Computed values

With the Bethe-Salpeter equation for an X-ray absorption spectrum (on r2SCAN's bands), we obtain for (ClF₂)(BF₄) (difluorochlorine(III) tetrafluoroborate) in Amm2 a X-ray absorption cross section at the first maximum of the chlorine K edge from the Bethe–Salpeter equation of 1.04 Mb. With linear response in r2SCAN, we obtain for O5 Sc6 in C2/m an electron-phonon coupling constant λ of 0.74. With a thermal average over PBEsol's bands (fitted to HSE06's), we obtain for LiNbO3-type zinc tin trioxide (carriers: electrons) an electron conductivity effective mass (HSE06) of 0.245 mₑ. Calculations on the (331) surface of ScFeCo2 in Fm-3m with r²SCAN yield a γ_surf of 2.1 J/m2.